1. CdZn₃SiO₆ (No. 160): DFT (r2SCAN) hole mass (harmonic mean over directions) 0.731 m_e
2. Sc₂ZnSnN₄ (No. 6): DFT-PBEsol (remark: doubtful) hole mass (harmonic mean over directions) 1.608 m_e
3. KBiSeTe (R3m): DFT-PBEsol (remark: doubtful) hole mass (harmonic mean over directions) 1.565 m_e
4. Ra₂AsI (No. 166): DFT-PBEsol (remark: doubtful) hole mass (harmonic mean over directions) 1.120 m_e
5. In2Al4As3PSb2 (C2): DFT-PBEsol hole mass (harmonic mean over directions) 0.135 m_e, shear modulus (Hill average) 30.89 GPa, Young's modulus (Hill average) 79.47 GPa, highest zone-centre vibration of the computed cell 371.4 cm⁻¹, energy of mixing from InAl2P2Sb and InAl2As2Sb in the Imm2 structure -0.134 meV/atom, Poisson's ratio (Hill average) 0.286
6. CaZn₃SeTeS₂ (No. 25): hybrid DFT (HSE06) (remark: doubtful) hole mass (harmonic mean over directions) 0.452 m_e
7. Fr₂CsHF₂ (No. 12): r2SCAN+D3(BJ)-ATM hole mass (harmonic mean over directions) 8.347 m_e
8. BaCdB₂O₅ (No. 5): SCAN+rVV10 hole mass (harmonic mean over directions) 2.455 m_e